Simulation summary

DFT (r2SCAN) gives a neutral native Ga interstitial (Ga_i) in BaGaAlS4 in P4/nbm, no. 125 (28-atom host supercell) a largest displacement of a host atom of 0.267 Å.
r²SCAN+D3(BJ) predicts that neutral O in an interstitial position (O_i) in InGaSTe in P-6m2, no. 187 (32-atom host supercell) has a largest displacement of a host atom of 0.662 Å.
DFT (r2SCAN) predicts that a neutral Sb interstitial in Ga6PSb5 in P3m1 (36-atom cell) has a largest displacement of a host atom of 1.779 Å.
DFT (r2SCAN) gives a neutral native Sr interstitial (Sr_i) in Sr2MgAu3Al4 in P-4m2, no. 115 (30-atom host supercell) a largest displacement of a host atom of 1.750 Å.
DFT (r2SCAN) predicts that a neutral native Cl interstitial (Cl_i) in Cs2RhF4Cl2 in I4/mmm, no. 139 (36-atom host supercell) has a largest displacement of a host atom of 1.702 Å.
DFT-PBEsol gives a neutral F interstitial in SrY2F8 in P4/mmm (33-atom cell) a largest displacement of a host atom of 0.096 Å.
DFT-PBEsol gives a neutral native Cl interstitial (Cl_i) in Cs2IrOCl5 in Cmcm, no. 63 (36-atom host supercell) a largest displacement of a host atom of 0.374 Å.
hybrid DFT (HSE06) gives a neutral Kr interstitial in Cs3YF6 in P-1 (30-atom cell) a largest displacement of a host atom of 1.081 Å.
DFT (r2SCAN) gives a neutral native Si interstitial (Si_i) in Ca2Pt3ZnSi4 in P-4m2, no. 115 (40-atom host supercell) a largest displacement of a host atom of 2.233 Å.
DFT (r2SCAN) gives a neutral native Te interstitial (Te_i) in Sc8As3Te3Se in R-3m, no. 166 (30-atom host supercell) a largest displacement of a host atom of 0.080 Å.
DFT (r2SCAN) predicts that a neutral Hf-on-Al antisite in Hf3Rh2NiInAl2 in Cm (27-atom cell) has a largest displacement of a host atom of 0.195 Å.
DFT (r2SCAN) gives a neutral native Cu interstitial (Cu_i) in copper(I) hexafluoroantimonate in Fm-3m, no. 225 (32-atom host supercell) a largest displacement of a host atom of 0.135 Å.